Within DFT-r2SCAN, trigonal Ba$_{3}$Y$_{2}$ReO$_{9}$ [P$\bar{3}$m1] is found to have a plasma frequency of 0.41 eV, a rms Fermi velocity of 0.93 ×10⁵ m/s, a resistivity times mean free path of 297 ×10⁻¹⁶ Ω m², a lowest plasma frequency of 0.27 eV, a highest plasma frequency of 0.46 eV and a resistivity times mean free path along best axis of 242 ×10⁻¹⁶ Ω m².
Within DFT-r2SCAN, rhombohedral Au$_{2}$InBi [R$\bar{3}$m] is found to have a plasma frequency of 8.49 eV, a rms Fermi velocity of 12.3 ×10⁵ m/s, a resistivity times mean free path of 8.70 ×10⁻¹⁶ Ω m², a lowest plasma frequency of 8.19 eV, a highest plasma frequency of 9.05 eV and a resistivity times mean free path along best axis of 7.60 ×10⁻¹⁶ Ω m².
monoclinic IrPtGe$_{2}$ [P2$_{1}$/m] was studied in DFT-r2SCAN, where its plasma frequency equals 3.95 eV, its rms Fermi velocity equals 8.23 ×10⁵ m/s, its resistivity times mean free path equals 26.6 ×10⁻¹⁶ Ω m², its lowest plasma frequency equals 2.81 eV, its highest plasma frequency equals 5.32 eV and its resistivity times mean free path along best axis equals 14.7 ×10⁻¹⁶ Ω m².
Within DFT-r2SCAN, triclinic Ba$_{3}$OsO$_{6}$ [P$\bar{1}$] is found to have a plasma frequency of 0.63 eV, a rms Fermi velocity of 0.99 ×10⁵ m/s, a resistivity times mean free path of 154 ×10⁻¹⁶ Ω m², a lowest plasma frequency of 0.32 eV, a highest plasma frequency of 0.75 eV and a resistivity times mean free path along best axis of 110 ×10⁻¹⁶ Ω m².